Calculated properties

Crystal	Symmetry	Functional	Density of states within about 0.2 eV of the Fermi level [states/eV per atom]
CaRh₃InGe	P-6m2, No. 187	HISS+SOC	0.412